Calculated properties

Task: estimate the EAM (force field) result for Ti4CoNi (#65).
Answer: energy of mixing from Ti2Co and Ti2Ni in the I4/mmm structure 0.124 meV/atom